Computed values

Q: What does transition-state theory on r2SCAN+rVV10 give for the reaction HfCl4 → HfCl4 (which only trades Cl with the surface, and is left with no bond to it) on Si(100)-(2×1), with one Cl on each dimer atom (1.18 nm² cell, gas at 10 Pa) (remark: this method missed its lab check on sticking probabilities)?
A: The Arrhenius Ea of the reaction from the adsorbed state at 250 °C is 0.84 eV, the log10(A / s⁻¹) for the reaction from the adsorbed state at 250 °C is 11.3, the log10 of the forward rate constant from the adsorbed state (s⁻¹) at 250 °C is 3.2 and the log10 of the site-normalised forward rate (s⁻¹) at 250 °C, reverse step neglected is -6.6.

Q: What does harmonic transition-state theory on rev-vdW-DF2 give for the C₆H₆* → c-[CCHCHCHCHCH]* + H* step on the Ru(10-11) slab (remark: this method missed its lab check on barriers)?
A: The log10 of the rate constant of the forward reaction in s⁻¹ at 200 °C is 8.3, the log10 of the rate constant of the forward reaction in s⁻¹ at 300 °C is 9.2, the log10 of the rate constant of the forward reaction in s⁻¹ at 400 °C is 9.8, the base-10 logarithm of the per-site reverse rate constant in s⁻¹ at 300 °C and unit coverages is 7.6 and the log10 of the reaction probability per gas-surface collision at 300 °C is 0.0.

Q: What does RPBE + transition-state theory with r2SCAN vibrations give for the Y vacancy on Al-terminated D019 Al3Y(10-11) (ideal surface with the energetically preferred termination) (remark: the same calculation in r2SCAN missed its lab check on pure metals' adatoms; its lowest form is Al vacancy plus Al on Y's site; a lower path may exist; may not be converged with the cell's size; this ideal face wouldn't be stable in equilibrium; an unusually large prefactor, for which the harmonic approximation is untested)?
A: The base-10 logarithm of the defect diffusion coefficient (cm²/s) parallel to [010] at 300 °C is -23.4, the decimal logarithm of the thickness-weighted surface mass diffusivity δD in cm³/s at 100 °C, [010] direction, in the stoichiometric crystal is -49.6, the decimal logarithm of the thickness-weighted surface mass diffusivity δD in cm³/s at 300 °C, [010] direction, in the stoichiometric crystal is -34.5 and the decimal logarithm of the thickness-weighted surface mass diffusivity δD in cm³/s at 400 °C, [010] direction, in the stoichiometric crystal is -30.3.

Q: What does r2SCAN with semicore states give for an O atom (bonded to 1 In and 3 Zn at 1.97 to 2.15 Å) in amorphous In-Zn oxide (In:Zn = 1:5) (defect-free, quenched sample 2) (remark: such values missed their lab check; a learned potential made the glass)?
A: The oxygen-17 quadrupolar coupling C_Q is 2.72 MHz.

Task: estimate the PBE0-D3(BJ)//ωB97X-D3(BJ) result for the gas-phase ion-pair formation e⁻ + Si(NMe2)3(OEt) → Si(NMe2)3⁺ + OEt⁻ + e⁻ (remark: not checked against measurements).
Answer: thermodynamic energy threshold E_thr at 0 K 8.38 eV

Q: What does B2GP-PLYP-D3(BJ)//ωB97X-D3(BJ) give for gaseous Si(iPr)3 (name: triisopropylsilicon) (remark: not checked against measurements)?
A: The IP_vert is 6.82 eV, the ionization energy (adiabatic) is 5.87 eV, the vertical first electron affinity is 0.39 eV and the vertical photodetachment energy of the anion is 1.47 eV.

Q: What does transition-state theory on RPBE with r2SCAN+rVV10's prefactor give for a lone Pt ad-atom on Mo(110) (remark: the same calculation in r2SCAN+rVV10 missed its lab check on barriers)?
A: The jump rate per path along the easiest diffusion direction at 25 °C is 3500 s⁻¹, the jump rate per path along the easiest diffusion direction at 100 °C is 180000 s⁻¹, the jump rate per path along the easiest diffusion direction at 250 °C is 1.5e+07 s⁻¹ and the jump rate per path along the easiest diffusion direction at 400 °C is 1.8e+08 s⁻¹.

Task: estimate the optB88-vdW//rev-vdW-DF2 result for AlH2Cp adsorbed on Al/Ni-terminated NiAl(110) (remark: the same calculation in rev-vdW-DF2 missed its lab check; some starts fell apart, so it may be short-lived).
Answer: formation energy (against AlH2Cp(g)) -1.94 eV and formation energy relative to Al(s), CH₄(g) and H₂(g) 4.46 eV

Task: estimate the PBEsol on r2SCAN+rVV10 geometries result for Ruddlesden-Popper Sr₂TiO₄ with 1 La_Sr + 1 Na_Sr in a supercell of 4 formula units (lowest arrangement found, stress-free, space group Cm, the ideal Ruddlesden-Popper cell's axes a ≤ b) (remark: this method missed its lab check).
Answer: optical relative permittivity parallel to a 5.14, ion-clamped dielectric constant along b 5.14 and ε∞ along c 4.75

Task: estimate the DD-r2SCAN result for Ru(Zr) in monoclinic zirconium dioxide (N↑ − N↓ equivalent to 0 μB at q = -2 and 1 μB at q = -3) (remark: a lower electronic state was found; one charge is never the lowest (negative U); one vibration describes it poorly; from an extrapolated curve; such values missed their lab check).
Answer: Huang–Rhys factor for lattice relaxation after the charge-state change -2 → -3, evaluated in charge state -3 80

Q: What does r2SCAN + harmonic transition-state theory give for O interstitial migration in TaN (tantalum nitride) (P-62m, #189) (oxygen substitutes for and ejects a lattice nitrogen atom during migration, within the (001) plane, where diffusion is slowest) (remark: not checked against measurements; a lower path may have been missed)?
A: The log10 of the diffusion coefficient in m²/s at 100 °C is -72.8, the log10 of the diffusion coefficient in m²/s at 400 °C is -42.9, the log10 of the diffusion coefficient in m²/s at 800 °C is -29.0, the diffusion Ea (local Arrhenius slope, 400 °C) is 4.98 eV and the log10 of the diffusion pre-exponential factor D0 (m²/s) at 400 °C is -5.6.

Q: What does HSE06 give for MgNiGe (Pnma, #62) (remark: not checked against measurements)?
A: The ρλ along the a axis at constant λ is 20.6 ×10⁻¹⁶ Ω m², the ρ₀λ product along b (constant mean free path approximation) is 10.4 ×10⁻¹⁶ Ω m², the resistivity–mean free path product for transport along c, constant-λ approximation is 15.1 ×10⁻¹⁶ Ω m² and the directionally averaged resistivity–mean free path product, constant-λ approximation is 14.2 ×10⁻¹⁶ Ω m².

Q: What does PBEsol ΔSCF on HSE06 geometries give for a Si atom (bonded to 4 O at 1.56 to 1.76 Å; 0.0 Å from the defect's centre; 4.3 Å into the amorphous SiO2 from the interface at the Si face (0001) of 4H-SiC) at a Si dangling bond (backed by three O) (charge +1; 4.3 Å into the amorphous SiO2 from the interface at the Si face (0001) of 4H-SiC) in a stack of SiO₂/4H-SiC stack with (0001) and (000-1) interfaces (remark: atoms' shifts narrowly missed their lab check; one small model of the interface; the frozen core made Si's shifts 12% too large in test molecules; includes this model's interface dipole)?
A: The Si 2p XPS chemical shift from the mean binding energy in the defect-free 4H-SiC interior is 3.93 eV, the Si 2p ΔBE (initial-state part, ref. mean BE inside 4H-SiC without the defect) is 2.44 eV and the final-state contribution to the Si 2p core-level shift relative to the mean line inside defect-free 4H-SiC is 1.49 eV.

Q: What does HSE06 ΔSCF on r2SCAN+rVV10 geometries give for an N atom (in a molecule with no bond to the surface; bonded to 2 C; accepting an H bond from O) of intact adsorbed imidazole on OH-terminated α-cristobalite SiO₂(101) bearing 4.9 single Si–OH groups per square nanometer (adsorbed at a surface density of 0.61 × 10¹⁴ per cm²) (remark: not checked against measurements)?
A: The core-level N 1s binding-energy shift (relative to N bonded to 2 C in gaseous imidazole) is 0.25 eV.

Q: What does rev-vdW-DF2//r2SCAN+rVV10 give for the reaction Zr(NMe2)* + F* + HNMe2(g) → Zr(NMe2)2* + HF(g) at a top Zr atom (originally bonded to already come out onto the surface, 6.4 Å from its site, and has 6 F) on fluorinated monoclinic ZrO2(-111), with 18.0 F per nm² (in a rebuilt form of the surface, 1.33 nm² cell) (remark: not checked against measurements; includes a rearrangement of the surface; the surface has many rebuilt forms, and lower ones may exist; the surface is metastable, as it has a lower form)?
A: The ΔE of ligand uptake is 0.92 eV.

Task: estimate the HSE06 result for interstitial H near the a-HfO₂/a-InGa₃Zn₂O₈ interface (within amorphous InGa₃Zn₂O₈, 0.6 Å off interface 2, attached to 1 O in charge state q = +1, to 1 Ga and 1 Hf in charge state q = -1) (remark: one site in one model; this method missed its lab check).
Answer: isotropic O-17 hyperfine coupling constant of the atom with the largest spin density, charge state 0 -45.3 MHz

Task: estimate the PBE0-D3(BJ)//ωB97X-D3(BJ) result for the gas-phase reaction CoCp(CO) + Si(OH)2(OSiH3)2 → CoH(OSi(OH)(OSiH3)2)Cp(CO) (second reactant: a molecular model of a geminal silanol; surface modeled: silica) (remark: not checked against measurements).
Answer: enthalpic barrier at 298 K from infinitely separated reactants along the singlet reaction path 87.4 kJ mol⁻¹

Q: What does r2SCAN ΔSCF give for Na on Ga's site in wurtzite GaN (P63mc) (charge -2, atom: N with 3 Ga at 1.86 to 1.87 Å and 1 Na at 2.20 Å, 2.2 Å from the defect) (remark: such values missed their lab check)?
A: The N 1s core-level shift relative to the perfect crystal is -1.91 eV, the N 1s initial-state CLS vs. defect-free bulk is -2.04 eV and the final-state contribution to the N 1s core-level shift relative to the perfect crystal is 0.13 eV.

Q: What does r2SCAN-D4//ωB97X-D3(BJ) give for the electron-induced loss of a singly charged hydrogen cation from gas-phase SnH₂(PH₃) leaving neutral SnH(PH₃) and 2 free electrons (remark: not checked against measurements)?
A: The thermodynamic energy threshold E_thr at 0 K is 16.19 eV.

Task: estimate the r2SCAN+rVV10 result for ZrO₂:Sn (Pca2₁, Sn on 6.25% of cation sites) (zero pressure, single Zr₃₀Sn₂O₆₄ SQS realization, uniform (no nucleation or domain walls) switching through the tetragonal phase).
Answer: volume per cation site at the transition state 34.01 Å^3 and computed band-gap energy (at the transition state) 4.4 eV

Task: estimate the r2SCAN ΔSCF on r2SCAN+rVV10 geometries result for a surface Ti atom (bonded to 8 Si, and to Cl and Ti of the adsorbate; level with the adsorbate-free surface's top heavy atom; one of 2 alike) beside reacted TiCl4 (split into Cl3Ti (on Si and Ti) and Cl (on Ti)) on clean C54-TiSi₂(001) slab (adsorbed at a surface density of 0.64 × 10¹⁴ per cm²) (remark: its lab check passed, but had no case like this; the thin slab distorts; the surface is metastable, as it has a lower form; other products may be lower).
Answer: ΔBE(Ti 2p3/2) vs. the substrate peak 0.64 eV, initial-state component of the Ti 2p3/2 binding energy shift with respect to the substrate line 0.94 eV and ΔBE_final(Ti 2p3/2) vs. substrate peak -0.30 eV

Q: What does r2SCAN+rVV10 give for polar orthorhombic (Pca21) ZrO2 with Sc on 6.25% of the cation sites and compensating vacancies on 1.56% of the O sites (clamped to the polar phase's (111) plane at +2% biaxial strain, in its own lowest orientation, one quasi-random Zr30Sc2O63 cell) (remark: not checked against measurements)?
A: The shortest cell edge in the pseudocubic setting is 5.096 Å, the median of the three pseudocubic lattice parameters is 5.130 Å and the longest pseudocubic lattice constant is 5.303 Å.

Task: estimate the r2SCAN result for off-center H on Ta's site in Ta (Im-3m).
Answer: defect relaxation volume (216-site supercell) -6.5 Å^3, distance from the point-defect atom to the closest tantalum atom 1.92 Å, distance of the H defect atom from the centre of its site 1.45 Å and Q_Bader(H), defect atom -0.60 e

Task: estimate the ωB97X-D3(BJ) result for gaseous CuCp(NMe3)⁺ (doublet, cation of: (cyclopentadienyl)(trimethylamine)copper).
Answer: stockholder (Hirshfeld) charge on Cu 0.45 e, Hirshfeld charge of the cyclopentadienyl ligand 0.23 e, Hirshfeld charge on the trimethylamine ligand 0.33 e, Hirshfeld ρs(Cu) 0.16, integrated spin density on the cyclopentadienyl moiety (Hirshfeld partitioning) 0.83 and Hirshfeld spin population on the trimethylamine ligand 0.01